Compound  Space group  System  Theory  Result
Mg2PtSi2  P4/mbm  -  mBEEF  density of states N(E) averaged over approximately E$_F$ ± 0.2 eV 0.255 states/eV per atom
rhombohedral In$_3$GaSb$_4$  R-3m, no. 166  -  TASK  density of states N(E) averaged over approximately E$_F$ ± 0.2 eV 0.546 states/eV per atom
orthorhombic TaCo$_5$  Cmmm, no. 65  keeping the TaRh$_5$ lattice  DFT-LDA  density of states N(E) averaged over approximately E$_F$ ± 0.2 eV 1.393 states/eV per atom; degree of spin polarisation around E$_F$ -60.72 %; maximum local spin moment 1.436 Bohr magnetons
hexagonal NbRu$_5$  P-62m, no. 189  -  OFR2  density of states N(E) averaged over approximately E$_F$ ± 0.2 eV 1.002 states/eV per atom
trigonal CuNiIn$_3$  P3m1, no. 156  -  DFT (PBEsol)  density of states N(E) averaged over approximately E$_F$ ± 0.2 eV 0.218 states/eV per atom; G$_{VRH}$ 42.15 GPa; Hill-averaged Young's modulus 110.4 GPa; elastic stiffness constant C$_{11}$ 138.7 GPa; elastic stiffness constant C$_{12}$ 81.71 GPa; elastic stiffness constant C$_{13}$ 55.85 GPa
orthorhombic scandium monosilicide (ScSi)  Pnma, no. 62  -  TPSS  density of states N(E) averaged over approximately E$_F$ ± 0.2 eV 0.494 states/eV per atom
monoclinic CsK$_2$Ag$_2$H$_5$  C2/m, no. 12  -  DFT (PBEsol)  density of states N(E) averaged over approximately E$_F$ ± 0.2 eV 0.123 states/eV per atom
hexagonal dinickel germanide (Ni$_2$Ge)  P6$_3$/mmc, no. 194  (11-20) plane strained biaxially by +1%, remaining dimensions unchanged  DFT (PBEsol)  density of states N(E) averaged over approximately E$_F$ ± 0.2 eV 0.624 states/eV per atom; energy difference ΔE with respect to the unstrained lattice 3.040 meV atom⁻¹; ⟨σ$_∥$⟩ (tension positive) 4.017 GPa
Au2Te2S  C2/m  -  DFT (PBEsol)  density of states N(E) averaged over approximately E$_F$ ± 0.2 eV 0.265 states/eV per atom; G$_{VRH}$ 7.25 GPa; Hill-averaged Young's modulus 19.71 GPa; Poisson's ratio (Voigt–Reuss–Hill average) 0.359; longitudinal wave speed c$_L$ in a polycrystal 1.939 km s⁻¹; v$_t$ (polycrystal) 0.909 km s⁻¹
hexagonal PbGe  P6$_3$mc, no. 186  -  HSE06 hybrid DFT  density of states N(E) averaged over approximately E$_F$ ± 0.2 eV 0.062 states/eV per atom
orthorhombic Hf$_2$V$_2$C$_3$N  Pmmm, no. 47  -  r2SCAN+SOC  density of states N(E) averaged over approximately E$_F$ ± 0.2 eV 0.377 states/eV per atom
cubic Ti$_3$P  Pm-3n, no. 223  -  TM  density of states N(E) averaged over approximately E$_F$ ± 0.2 eV 1.390 states/eV per atom
orthorhombic PdInSb  Fmmm, no. 69  keeping the AgInSb lattice  DFT-LDA  density of states N(E) averaged over approximately E$_F$ ± 0.2 eV 0.443 states/eV per atom
tetragonal CaLa$_2$Hg$_3$  P4/mmm, no. 123  -  BEEF-vdW  density of states N(E) averaged over approximately E$_F$ ± 0.2 eV 1.049 states/eV per atom
monoclinic YScAg$_4$  C2/m, no. 12  -  vdW-DF-cx  density of states N(E) averaged over approximately E$_F$ ± 0.2 eV 0.409 states/eV per atom
cubic Sc$_3$GaO  Pm-3m, no. 221  -  HISS  density of states N(E) averaged over approximately E$_F$ ± 0.2 eV 0.514 states/eV per atom
monoclinic ZrTaTi$_2$Si$_4$  Pm, no. 6  -  HISS  density of states N(E) averaged over approximately E$_F$ ± 0.2 eV 0.360 states/eV per atom
trigonal Sc$_2$Au$_3$Zn  P-3m1, no. 164  -  HISS+SOC  density of states N(E) averaged over approximately E$_F$ ± 0.2 eV 0.440 states/eV per atom
orthorhombic WNi$_2$  Immm, no. 71  -  DFT (PBEsol)  density of states N(E) averaged over approximately E$_F$ ± 0.2 eV 0.606 states/eV per atom; average v$_F$ 4.129 10⁵ m/s; G$_{VRH}$ 115.3 GPa; Hill-averaged Young's modulus 304.2 GPa; Poisson's ratio (Voigt–Reuss–Hill average) 0.318; longitudinal wave speed c$_L$ in a polycrystal 5.585 km s⁻¹
rhombohedral MgTaN$_2$  R-3m, no. 166  -  SG4  density of states N(E) averaged over approximately E$_F$ ± 0.2 eV 0.255 states/eV per atom; average v$_F$ 6.853 10⁵ m/s; unscreened plasma energy averaged over polarisation directions 5.662 eV; intraband plasma frequency ω$_p$ (E ∥ ab) 6.592 eV; c-axis Drude plasma frequency 3.043 eV; orientationally averaged ρλ figure of merit 10.98 10⁻¹⁶ Ω m²
rhombohedral Cd$_4$ZnSe$_5$  R-3m, no. 166  keeping the Mg$_4$ZnSe$_5$ lattice  r2SCAN meta-GGA  density of states N(E) averaged over approximately E$_F$ ± 0.2 eV 0.186 states/eV per atom
cubic La$_3$Al  Pm-3m, no. 221  -  HSE06 hybrid DFT  density of states N(E) averaged over approximately E$_F$ ± 0.2 eV 1.104 states/eV per atom
LiAgZnIn  F-43m  -  r2SCAN+SOC  density of states N(E) averaged over approximately E$_F$ ± 0.2 eV 0.241 states/eV per atom; average v$_F$ 12.93 10⁵ m/s
SrHfPd2Al  I-4m2  -  MS1  density of states N(E) averaged over approximately E$_F$ ± 0.2 eV 0.878 states/eV per atom
monoclinic La$_2$Fe$_2$Al$_2$C  C2/m, no. 12  (001) plane strained biaxially by +1.6%, remaining dimensions unchanged  DFT-LDA  density of states N(E) averaged over approximately E$_F$ ± 0.2 eV 0.726 states/eV per atom; energy difference ΔE with respect to the unstrained lattice 5.726 meV atom⁻¹; ⟨σ$_∥$⟩ (tension positive) 3.121 GPa
tetragonal LaTiPd$_2$  P4/mmm, no. 123  keeping the LaScPd$_2$ lattice  BEEF-vdW  density of states N(E) averaged over approximately E$_F$ ± 0.2 eV 1.387 states/eV per atom
RuAgZn2  Fm-3m  -  WC  density of states N(E) averaged over approximately E$_F$ ± 0.2 eV 0.341 states/eV per atom; average v$_F$ 5.640 10⁵ m/s
trigonal In$_3$P$_2$As  P-3m1, no. 164  +1% [0001] uniaxial strain  MS-B86bl  density of states N(E) averaged over approximately E$_F$ ± 0.2 eV 0.457 states/eV per atom
monoclinic Ag$_4$AuSn  C2, no. 5  -3.6% [001] uniaxial strain  HSE06 hybrid DFT  density of states N(E) averaged over approximately E$_F$ ± 0.2 eV 0.233 states/eV per atom; longitudinal stress in uniaxial tension (+) or compression (−) -1.120 GPa
rhombohedral CdHfAs$_2$  R-3m, no. 166  -  DFT-LDA  density of states N(E) averaged over approximately E$_F$ ± 0.2 eV 0.294 states/eV per atom; average v$_F$ 5.423 10⁵ m/s
tetragonal Ti$_2$Ru$_3$PtAl$_2$  P4/mmm, no. 123  -  OFR2  density of states N(E) averaged over approximately E$_F$ ± 0.2 eV 0.255 states/eV per atom
tetragonal Co$_2$NiAl$_3$  P4/mmm, no. 123  -  TPSS  density of states N(E) averaged over approximately E$_F$ ± 0.2 eV 0.586 states/eV per atom